At the r2SCAN level, CuAgCdGeS₂Te₂ (C2) shows a ΔH_f of -0.3 eV atom⁻¹.
At the HSE06 level, the beryllium zinc mercury telluride BeZn₂HgTe₄ (P4̄2m) shows a ΔH_f of -0.5 eV atom⁻¹.
At the optB88-vdW level, MgYSn2 (I4/mmm) (remark: doubtful: it includes the strain energy of another functional's geometry) shows a ΔH_f of -0.4 eV atom⁻¹.
According to HSE06, the barium cobalt oxide Ba₃CoO₆ (C2/m) has a ΔH_f of -1.7 eV atom⁻¹.
According to PBEsol, Ca₄N₂HBr (R3̄m) has a ΔH_f of -1.2 eV atom⁻¹.
At the PBEsol level, W₂V₂Si₃Ge (Pm) shows a ΔH_f of -0.2 eV atom⁻¹.
According to PBEsol, Zn₄P₂IBr (I4̄) has a ΔH_f of -0.4 eV atom⁻¹.
According to SevenNet-0 (machine-learned potential), Ta₃Fe₃Ni₃AlGa₂ (Imm2) has a ΔH_f of -0.4 eV atom⁻¹.
At the OFR2 level, the Y-Hf-Al compound YHfAl (P4/nmm) shows a ΔH_f of -0.3 eV atom⁻¹.
According to PBEsol, the lanthanum gold aluminum silicide La₃AuAl₃Si₂ (P6̄2m) has a ΔH_f of -0.7 eV atom⁻¹.
According to PBEsol, CdBiSbTe (R3m) has a ΔH_f of 0.0 eV atom⁻¹.
At the PET-OMat-S (machine-learned potential) level, Ti3ZnC (Pm-3m) shows a ΔH_f of -0.5 eV atom⁻¹.
At the r2SCAN level, ordered Ba₀.₅Ca₀.₅N₆ (Pm) (remark: doubtful) shows a ΔH_f of -0.2 eV atom⁻¹.
At the mBEEF level, the lithium yttrium phosphide Li₃YP₂ (P3̄m1) shows a ΔH_f of -1.2 eV atom⁻¹.
According to MS2, Y2AgGa (P4/mmm) has a ΔH_f of -0.5 eV atom⁻¹.
According to PET-OMat-S (machine-learned potential), the Ir-Pd-Ga compound Ir₂PdGa₃ (P4/mmm) has a ΔH_f of -0.4 eV atom⁻¹.
At the r²SCAN+rVV10 level, ZrHf₂CN₂ (Imm2) shows a ΔH_f of -1.8 eV atom⁻¹.
At the HSE06 level, the palladium silver oxide PdAgO₂ (P2/m) shows a ΔH_f of -0.3 eV atom⁻¹.
According to PBEsol, full-Heusler Co₂FeSn has a ΔH_f of 0.0 eV atom⁻¹.
At the r²SCAN+SOC level, the Mg-Pd-Zn-Ga compound MgPd₄Zn₂Ga (P4/mmm) shows a ΔH_f of -0.6 eV atom⁻¹.
According to r²SCAN+D3(BJ), Mo3S3Se2Te (P3m1) has a ΔH_f of -0.8 eV atom⁻¹.
At the WC level, the hafnium tantalum tungsten silicide HfTaW₂Si₂ (Fmm2) (remark: doubtful: it includes the strain energy of another functional's geometry) shows a ΔH_f of -0.4 eV atom⁻¹.
At the optB86b-vdW level, WVSiGe3 (Amm2) shows a ΔH_f of -0.1 eV atom⁻¹.
At the rev-vdW-DF2 level, BiSbOS₂ (Ima2) (remark: doubtful: it includes the strain energy of another functional's geometry) shows a ΔH_f of -0.7 eV atom⁻¹.
According to MACE-MPA-0 (machine-learned potential), the scandium indium oxide Sc₃InO (Pmmm) has a ΔH_f of -1.5 eV atom⁻¹.
At the HSE06 level, the calcium silver selenide CaAg₂Se₄ (I4₁/a) (remark: doubtful: it includes the strain energy of another functional's geometry) shows a ΔH_f of -0.5 eV atom⁻¹.
At the r2SCAN level, the V-Pt-Ni compound VPtNi (P6̄m2) shows a ΔH_f of -0.4 eV atom⁻¹.
At the SevenNet-l3i5 (machine-learned potential) level, Lu₃ScS₃O₄ (Amm2) shows a ΔH_f of -2.9 eV atom⁻¹.
According to BLYP, the Sr-Zn-Hg-Al compound SrZnHgAl₂ (Cmcm) has a ΔH_f of -0.5 eV atom⁻¹.
At the r2SCAN level, the titanium niobium nitride TiNb₅N₆ (P6̄2m) shows a ΔH_f of -1.4 eV atom⁻¹.
According to LDA, Mg2PbHgTe4 (P3m1) has a ΔH_f of -0.5 eV atom⁻¹.
According to PET-OMat-S (machine-learned potential), the Li-Cu-Bi compound Li₂CuBi (F4̄3m) has a ΔH_f of -0.3 eV atom⁻¹.